We ran HSE06 on r2SCAN geometries on an O atom (bonded to 3 In and 1 Ga at 1.89 to 2.60 Å) in amorphous In-Ga oxide (In:Ga = 2:1) (defect-free, quenched sample 5) (remark: such values missed their lab check; a learned potential made the glass) and found that its nuclear quadrupole coupling constant C_Q of ¹⁷O is 4.67 MHz. We ran r2SCAN on an O atom (of a hydroxyl; neighbours Ga at 1.91 Å (which has 4 O), Ga at 1.93 Å (4 O); H at 0.980 Å; 0.98 Å from the defect) at interstitial H (charge -1; as a hydroxyl; nearest metals Ga at 2.4 Å, Ga at 2.4 Å, Zn at 2.6 Å, Ga at 3.2 Å and Ga at 3.3 Å) in amorphous InGaZnO4 cooled from the melt at 3 K/ps (remark: such values missed their lab check; a learned potential made the glass; it may ionize in a larger cell; metals trap two of the electrons, and in HSE06 such forms are almost never as stable as charge +1) and found that its nuclear quadrupole coupling constant C_Q of ¹⁷O is 7.19 MHz and its electric field gradient asymmetry parameter is 0.68. We ran r2SCAN on an O atom (bonded to 1 In and 2 Ga at 1.83 to 2.43 Å) in amorphous indium gallium oxide with an atomic In:Ga ratio of 1:5 (defect-free, quenched sample 6) (remark: such values missed their lab check; a learned potential made the glass) and found that its nuclear quadrupole coupling constant C_Q of ¹⁷O is 4.48 MHz and its electric field gradient asymmetry parameter is 0.61. When an O atom (bonded to 3 Ga; 2.71 Å from the defect) at an O vacancy holding one H (charge +1; as H on metal; the missing O was bonded to 2 Ga and 1 Zn; nearest metals Ga at 2.1 Å, Zn at 2.4 Å, Ga at 2.5 Å, Ga at 2.6 Å and Zn at 3.2 Å) in amorphous gallium zinc oxide with an atomic Ga:Zn ratio of 2:1 is calculated with HSE06 on r2SCAN geometries (remark: such values missed their lab check; a learned potential made the glass), the nuclear quadrupole coupling constant C_Q of ¹⁷O is 5.53 MHz. We ran LAK on r2SCAN geometries on an O atom (bonded to 4 Zn; 3.15 Å from the defect) at an O vacancy (charge +2; the missing O was bonded to 4 Zn; nearest metals Zn at 2.1 Å, Zn at 2.4 Å, Zn at 2.5 Å, Zn at 3.1 Å and Zn at 3.2 Å) in amorphous indium zinc oxide with an atomic In:Zn ratio of 1:5 (remark: such values missed their lab check; a learned potential made the glass; includes a lasting rearrangement of the glass) and found that its nuclear quadrupole coupling constant C_Q of ¹⁷O is 2.23 MHz. When an O atom (bonded to 1 In, 2 Ga and 1 Zn; 3.28 Å from the defect) at an O vacancy (charge +2; the missing O was bonded to 2 In and 1 Ga; nearest metals In at 2.3 Å, In at 2.3 Å, Ga at 3.2 Å, Ga at 3.3 Å and Ga at 3.3 Å) in amorphous In-Ga-Zn oxide (In:Ga:Zn = 1:1:2) is calculated with LAK on r2SCAN geometries (remark: such values missed their lab check; a learned potential made the glass; includes a lasting rearrangement of the glass), the nuclear quadrupole coupling constant C_Q of ¹⁷O is 3.88 MHz. When an O atom (bonded to 3 Ga; 3.82 Å from the defect) at an O vacancy holding one H (charge -1; as H on metal; the missing O was bonded to 2 Ga and 1 Zn; nearest metals Ga at 1.3 Å, Ga at 1.7 Å, Zn at 2.1 Å, Ga at 3.0 Å and Ga at 3.5 Å) in a-InGaZnO (In:Ga:Zn = 1:4:1) is calculated with HSE06 on r2SCAN geometries (remark: such values missed their lab check; a learned potential made the glass; metals trap two of the electrons, and in HSE06 such forms are almost never as stable as charge +1), the nuclear quadrupole coupling constant C_Q of ¹⁷O is 6.76 MHz. We ran HSE06 on r2SCAN geometries on an O atom (bonded to 2 In, 1 Ga and 1 Zn; 2.73 Å from the defect) at an O vacancy holding one H (charge -1; as H on metal; the missing O was bonded to 1 In, 1 Ga and 2 Zn; nearest metals Ga at 1.7 Å, Zn at 1.9 Å, Zn at 1.9 Å, In at 2.6 Å and Ga at 3.2 Å) in a-InGaZnO (In:Ga:Zn = 4:2:3) (remark: such values missed their lab check; a learned potential made the glass; metals trap two of the electrons, and in HSE06 such forms are almost never as stable as charge +1; the sign means little, as η is near 1) and found that its nuclear quadrupole coupling constant C_Q of ¹⁷O is 2.84 MHz. We ran r2SCAN on an O atom (bonded to 3 In and 1 Zn; 3.40 Å from the defect) at interstitial H (charge -1; as H on metal; nearest metals In at 1.9 Å, In at 2.0 Å, Ga at 2.7 Å, In at 3.1 Å and Zn at 3.2 Å) in a-InGaZnO (In:Ga:Zn = 2:3:1) (remark: such values missed their lab check; a learned potential made the glass; usually not the lowest form at this charge; includes a lasting rearrangement of the glass; the sign means little, as η is near 1) and found that its nuclear quadrupole coupling constant C_Q of ¹⁷O is -2.00 MHz and its electric field gradient asymmetry parameter is 0.90. We ran LAK on r2SCAN geometries on an O atom (bonded to 2 In and 2 Ga; 3.21 Å from the defect) at an O vacancy holding one H (charge +1; as H on metal; the missing O was bonded to 3 Ga; nearest metals Ga at 1.7 Å, Ga at 1.9 Å, Ga at 2.2 Å, In at 3.2 Å and Ga at 3.7 Å) in amorphous indium gallium oxide with an atomic In:Ga ratio of 1:2 (remark: such values missed their lab check; a learned potential made the glass; includes a lasting rearrangement of the glass) and found that its nuclear quadrupole coupling constant C_Q of ¹⁷O is -2.87 MHz. We ran LAK on r2SCAN geometries on an O atom (bonded to 2 Ga and 1 Zn; 2.81 Å from the defect) at an O vacancy (charge +2; the missing O was bonded to 2 Ga and 1 Zn; nearest metals Ga at 2.0 Å, Ga at 2.1 Å, Zn at 2.1 Å, Ga at 2.2 Å and Ga at 3.2 Å) in amorphous gallium zinc oxide with an atomic Ga:Zn ratio of 1:1 (remark: such values missed their lab check; a learned potential made the glass; includes a lasting rearrangement of the glass) and found that its nuclear quadrupole coupling constant C_Q of ¹⁷O is 4.85 MHz. We ran r2SCAN on an O atom (bonded to 3 In and 1 Ga; 2.81 Å from the defect) at an O vacancy holding one H (charge -1; as H on metal; the missing O was bonded to 2 In and 1 Ga; nearest metals Ga at 1.6 Å, In at 1.6 Å, In at 2.8 Å, Ga at 3.2 Å and Zn at 3.5 Å) in a-InGaZnO (In:Ga:Zn = 2:1:2) (remark: such values missed their lab check; a learned potential made the glass; it may ionize in a larger cell; metals trap two of the electrons, and in HSE06 such forms are almost never as stable as charge +1) and found that its nuclear quadrupole coupling constant C_Q of ¹⁷O is 1.75 MHz and its electric field gradient asymmetry parameter is 0.13. We ran HSE06 on r2SCAN geometries on an O atom (bonded to 1 In, 1 Ga and 1 Zn; 3.58 Å from the defect) at interstitial H (charge -1; as a hydroxyl; nearest metals Zn at 2.3 Å, Ga at 2.6 Å, In at 2.7 Å, In at 2.7 Å and In at 2.8 Å) in a-InGaZnO (In:Ga:Zn = 1:2:1) (remark: such values missed their lab check; a learned potential made the glass; metals trap two of the electrons, and in HSE06 such forms are almost never as stable as charge +1; includes a lasting rearrangement of the glass) and found that its nuclear quadrupole coupling constant C_Q of ¹⁷O is 2.80 MHz. When an O atom (bonded to 3 Ga and 1 Zn; to 2 Ga and 1 Zn without the defect; 2.71 Å from the defect) at an O vacancy (charge 0; the missing O was bonded to 3 Ga; nearest metals Ga at 1.6 Å, Ga at 1.6 Å, Ga at 2.9 Å, Zn at 3.7 Å and Ga at 3.7 Å) in amorphous gallium zinc oxide with an atomic Ga:Zn ratio of 5:1 is calculated with LAK on r2SCAN geometries (remark: such values missed their lab check; a learned potential made the glass), the nuclear quadrupole coupling constant C_Q of ¹⁷O is -2.70 MHz. We ran LAK on r2SCAN geometries on an O atom (bonded to 2 In and 2 Zn; 2.90 Å from the defect) at interstitial H (charge +1; as a hydroxyl; nearest metals In at 2.6 Å, In at 2.6 Å, In at 2.6 Å, In at 2.7 Å and Zn at 2.8 Å) in amorphous In-Zn oxide (In:Zn = 2:1) (remark: such values missed their lab check; a learned potential made the glass; includes a lasting rearrangement of the glass) and found that its nuclear quadrupole coupling constant C_Q of ¹⁷O is -3.36 MHz. When an O atom (bonded to 4 In; 3.41 Å from the defect) at an O vacancy (charge 0; the missing O was bonded to 4 In; nearest metals In at 1.6 Å, In at 1.9 Å, In at 2.0 Å, In at 2.7 Å and In at 3.6 Å) in a-InGaZnO (In:Ga:Zn = 4:1:1) is calculated with HSE06 on r2SCAN geometries (remark: such values missed their lab check; a learned potential made the glass), the nuclear quadrupole coupling constant C_Q of ¹⁷O is 3.75 MHz.